DFT results

When gaseous GaMe3(PH3)⁺ (doublet, cation of: trimethyl(phosphine)gallium) is calculated with ωB97X-D3(BJ), the largest C-Ga-P angle is 106 degrees.